DFT results

HISS + transition-state theory with r2SCAN prefactors gives H at an interstitial site in amorphous In-Ga-Zn oxide (In:Ga:Zn = 2:2:1 at. ratio) (mean of the values at the individual sites) (remark: a learned potential made the glass; not checked against measurements; leaves out hops that are too fast for the theory, which lowers the mean) a log10 of the lowest-barrier hop's rate per second (charge +1, the proton moves to another O, at 250 °C) of 6.7 and a log10 of the lowest-barrier hop's rate per second (charge +1, the proton moves to another O, at 400 °C) of 8.1.
r2SCAN+rVV10 gives the band of the antisymmetric C-H stretch of CH3 bonded to Si (6 modes per cell) at the reacting site after the step SiMe3(NMe2) → SiMe3* + NMe2* on clean (111) surface of gold (A_cell = 1.2 nm²) (remark: the real surface's full reconstruction is left out; the product may have lower forms) a mean length of the stretching bonds of 1.095 Å and a Cartesian force constant between the bond's two atoms (along the bond) of 30.0 eV/Å².
LAK on r2SCAN geometries predicts that an O atom (bonded to 1 In, 1 Ga and 1 Zn; 3.22 Å from the defect) at interstitial H (charge -1; as H on metal; nearest metals Zn at 1.6 Å, Zn at 1.7 Å, Zn at 2.9 Å, Zn at 3.1 Å and Zn at 3.2 Å) in amorphous 1:3:6 indium-gallium-zinc oxide (remark: such values missed their lab check; a learned potential made the glass; usually not the lowest form at this charge; includes a lasting rearrangement of the glass) has a quadrupole coupling C_Q of ¹⁷O of 5.89 MHz.
HSE06-D3(BJ)//r2SCAN+rVV10 predicts that the etch step (*Ge)2(*SiH)Ge• + SF6(g) → (*Ge)2(*SiH)GeF + SF5(g) (the dangling bond taking F from SF6) on Si₀.₅Ge₀.₅(100)-(2×1):H (one H per dimer atom) (1.22 nm² slab model) (remark: this method missed its lab check on barriers; one random arrangement of the alloy; semilocal DFT tends to lower or remove radicals' barriers) has an activation barrier (from the adsorbed state) of 0.67 eV, a transition-state energy (relative to the separated reactants) of 0.42 eV, a reverse barrier (from the adsorbed products) of 1.16 eV and an overall barrier (largest rise from any state to a later one, desorption included) of 0.67 eV.